Calculated properties

crystal & space group & system & theory & workfunction [eV] \\
\hline
Pd$_2$MgLi & #225 & (221) slab & r2SCAN & 3.7 \\